According to PBEsol on rescaled r²SCAN geometries, a self-supporting film (orientation (111), thickness 0.48 nm) of niobium (Nb) in Im-3m (5 ML thick) (remark: not checked against measurements) has an excess energy over the bulk crystal (0 K) of 1.229 eV/atom and an excess energy per nominal surface area (0 K) of 2.63 J/m².

According to PBEsol on rescaled r²SCAN geometries, a self-supporting film (orientation (111), thickness 0.42 nm) of ruthenium monosilicide (RuSi) in Pm-3m (5-layer slab, Si-terminated on both sides) (remark: not checked against measurements) has an excess energy over the bulk crystal (0 K, surplus atoms referred to diamond Si) of 0.610 eV/atom and an excess energy per nominal surface area (0 K, surplus atoms referred to diamond Si) of 1.66 J/m².

According to r2SCAN, a free-standing 0.75 nm diameter [100] nanowire of Cu in Fm-3m (14 atoms per repeat) (remark: not checked against measurements) has an excess energy over the bulk crystal (0 K) of 0.749 eV/atom and an excess energy per nominal surface area (0 K) of 1.98 J/m².

At the PBEsol level, a free-standing 0.8 nm thick (110) film of CoAl in Pm-3m (4 atomic layers) (remark: not checked against measurements) shows an excess energy over the bulk crystal (0 K) of 0.430 eV/atom and an excess energy per nominal surface area (0 K) of 2.44 J/m².